Calculated properties

Pt-Au-Cu compound Pt2AuCu (R-3m, rhombohedral) by PET-OMAD-S (machine-learned potential) => elastic constant C44 31.47 GPa, Poisson's ratio (Hill average) 0.377, longitudinal speed of sound in a polycrystal 3.934 km/s, transverse speed of sound in a polycrystal 1.746 km/s, elastic Debye temperature 239.5 K
ordered Mg0.25Cd0.5Zn0.25O (C2/m, monoclinic), neutral O vacancy defect (Vac(O)) (next to 3 Cd, 1 Mg and 2 Zn), 32-atom simulation cell by DD-r2SCANH+SOC => calculated widest gap near the Fermi level 2.368 eV, calculated gap between filled and empty levels 2.368 eV
barium tantalum arsenide Ba2TaAs3 (Cmcm, orthorhombic), (100) slab, 12.8 Å thick by r²SCAN => mean distance to the nearest neighbour 2.783 Å, distance between the film's outermost nuclei 10.52 Å, shortest distance between two atoms 2.490 Å
hafnium silver germanide HfAgGe2 (P4/nmm, tetragonal), (100) slab, 5.8 Å thick by r²SCAN => work function 4.4 eV
Mg-Au-Al compound MgAu8Al2 (C2/m, monoclinic), (100) slab, 13.8 Å thick by PBEsol => mean distance to the nearest neighbour 2.639 Å, distance between the film's outermost nuclei 12.05 Å, shortest distance between two atoms 2.498 Å
Rb-Hg compound Rb5Hg19 (I4/m, tetragonal), neutral Rb vacancy defect (Vac(Rb)) (16-fold site), 24-atom simulation cell by r²SCAN => mean outward shift of the defect site's first shell of neighbours -0.041 Å, largest shift of a host atom 0.129 Å
scandium chromium arsenide ScCrAs2 (R-3m, rhombohedral), (11-20) slab, 5.6 Å thick by SevenNet-l3i5 (machine-learned potential) => surface energy 1.0 J/m²
rubidium potassium beryllium arsenide Rb2K2BeAs2 (R-3m, rhombohedral), (11-20) slab, 14.2 Å thick by mBEEF => ionization potential 2.8 eV